DFT results

* Cd$_3$MgS$_4$ (P$\bar{4}$m2): HSE06 crystallographic density D$_x$ 4.095 g/cm3, mean nearest-neighbour (NN) spacing 2.515 Å, cell length a 4.132 Å, lattice parameter c 11.63 Å, mean bond length between the S site and its 4 nearest neighbours 2.527 Å
* GaIr$_3$Ge$_2$ (P6/mmm): PBEsol elastic stiffness coefficient c$_{33}$ 339.3 GPa, elastic stiffness coefficient c$_{44}$ 78.65 GPa, Voigt-Reuss-Hill Poisson ratio ν$_{VRH}$ 0.317, aggregate compressional wave velocity V$_P$ 4.893 km s⁻¹, polycrystalline shear wave velocity 2.535 km s⁻¹, Debye temperature from elastic wave velocities 329.8 K